DFT results

r²SCAN gives an In atom (neighbours O at 2.09, 2.16, 2.19 and 2.27 Å; H at 1.79 Å; nearest metal Ga at 2.99 Å; 1.79 Å from the defect) at an O vacancy holding two H (charge 0; as two H on metals; the missing O was bonded to 2 In, 1 Ga and 1 Zn; nearest metals In at 2.0 Å, Ga at 2.3 Å, In at 2.5 Å, Zn at 2.5 Å and Zn at 3.4 Å) in amorphous InGaZnO4 of low density (4.75 g/cm³) (remark: such values missed their lab check, which had only other elements; a learned potential made the glass) a nuclear quadrupole interaction constant C_Q(¹¹⁵In) of 189 MHz and an EFG asymmetry parameter η of 0.73.
HISS gives Br on O's site in α-Al2O3 (R-3c) (net spin 1 μB at charge +4 and 2 μB at charge +3, in a metastable form at charge +3) (remark: it has rearranged away from the named sites; one charge is never the lowest (negative U); the spin is unsure; an unsure charge correction) a mass-weighted lattice relaxation ΔQ between the +4 and +3 charge states of 3.80 amu^½ Å and a maximum atomic displacement between charge states +4 and +3 of 0.39 angstrom.
r²SCAN gives Yb-doped rocksalt AlN with 16.7% of the cation sites substituted (no applied stress, one SQS realization with cell contents Al₄₀Yb₈N₄₈) (remark: not checked against measurements) a cell parameter a of 4.207 angstrom.
HSE06-D3//r2SCAN+rVV10 predicts that Ti(OMe)4 adsorbed on hydroxylated anatase TiO2(001), with 4.7 terminal OH per nm² (associative (non-dissociative) adsorption at 0.78 nm⁻²) (remark: not checked against measurements; the real surface's reconstruction is left out; counts from the monomer, though the vapour can be largely dimers) has an adsorption energy (negative if bound) of -2.31 eV.
r²SCAN gives interfacial Co in the Ru(0001)/Ti(0001) coincidence cell (substituting on the most open Ru site, one solute atom per 1.01 nm², matched at 16:13 surface cells, rotated by 13.9°, Ti strained by 2.2% and 2.2%) (remark: not checked against measurements; an idealized interface, with no sites tried inside the Ti) an E_seg relative to a substitutional site in bulk Ru (negative if bound) of -0.53 eV.
LDA gives Gd-substituted wurtzite GaN (16.7% cation-site substitution) ((0001) film, -3% biaxial strain, one Ga₄₀Gd₈N₄₈ SQS) (remark: not checked against measurements) a cell parameter a of 3.164 angstrom and a unit-cell edge c of 5.349 angstrom.
CCSD(T)//ωB97X-D3(BJ) predicts that the WF(OH)⁻ + F dissociation channel of electron attachment to an isolated WF₂(OH) molecule (remark: not checked against measurements; a ground state's spin is unsure) has a thermodynamic threshold energy at 0 K of 4.43 eV.
DD-RSH-CAM gives a Ni substitutional on Hf in monoclinic HfO₂ (P2₁/c) (remark: less sure for a partly filled d or f shell; a charge may not be stable; this method missed its lab check) an acceptor level (0/1-) above E_v of 1.80 eV, an acceptor level (0/1-) below E_c of 4.98 eV, a double acceptor level (1-/2-) above E_v of 1.82 eV and a double acceptor level (1-/2-) below E_c of 4.96 eV.
r2SCAN+rVV10//rev-vdW-DF2 predicts that the reaction of Al(N(CH₃)₂)2* with TiI₄* to form Al(N(CH₃)₂)2I* and TiI₃* on Al-terminated Al₃Ti(110) (remark: the same calculation in rev-vdW-DF2 missed its lab check; may include the slab's own magnetism; the saddle is only one stage's, and another may be higher; DFT didn't follow the whole path) has an activation energy E_a (reference: reactants adsorbed separately) of 0.24 eV.
r2SCAN molecular dynamics predicts that one impact of a neutral 56 eV Ar atom on (0001) plane of graphite (incident along the normal, aimed at a point 0.1 Å from the highest C atom, on a line that passes 0.10 Å from C at the top and 1.36 Å from C at the top, slab at 0 K, at the moment of the greatest force on the projectile) (remark: the total energy wasn't well conserved; one trajectory, not a mean) has a projectile kinetic energy E_k of 24.30 eV.
transition-state theory on HSE06-D3(BJ)//r2SCAN+rVV10 predicts that the reaction N-H* + HfCl4 → N-HfCl3* + HCl at a full inhibitor layer of HCOOH (bound by HCOOH + NH2* → CHO2* + NH3; 4.3 per nm²) on a-Si₃N₄ with 4.3 NH₂/nm² and 4.3 NH/nm² (1.16 nm² supercell, gas pressure 10 Pa) (remark: not checked against measurements; its edge-sharing tetrahedra may be unusually reactive; one patch of a glass that a learned potential made; the slab has a lower form; with estimated vibrations) has a k_B T² d ln k/dT for the reaction from the adsorbed state at 250 °C of 1.74 eV, a log10 of the rate constant from the adsorbed state in s⁻¹ at 250 °C of -3.6 and a log10 of the reaction probability at 250 °C of -4.5.
PBEsol on r2SCAN+rVV10 geometries predicts that rs-BeO (stress-free, space group Fm-3m, pseudocubic axes a ≤ b ≤ c) (remark: this method missed its lab check; the rock-salt cell is probably only metastable; the structure is a saddle, not a minimum) has an ε_∞,aa of 3.71, a high-frequency dielectric constant along b of 3.71 and a c-axis electronic dielectric constant of 3.71.